Computed values

crystal; system; theory; remark; ⁶⁹Ga isotropic hyperfine coupling [MHz]; axial hyperfine coupling constant b of ⁶⁹Ga (with A∥ = a + 2b) [MHz]
GaN (gallium mononitride); Cd dopant on a Ga site neighboring an As dopant on a N site, charge 0, spin 1/2, about Cs symmetry, nucleus: Ga with 4 N at 1.91 to 1.97 Å, 3.31 Å from the atom with the most spin; PBEsol on HSE06 geometries; the isotropic part lacks core polarization; -8.57; 0.51